DFT results

monoclinic hafnia (space group P2_1/c), diffusion of Hf-site Zr via Hf vacancies, path: the lowest for long-range travel along one line, charge -4 by DFT (r2SCAN) (remark: a rival form or path lies close; it may have changed its form; not checked against measurements) → diffusion barrier at +1.5% volume change under isotropic (hydrostatic) strain 3.194 eV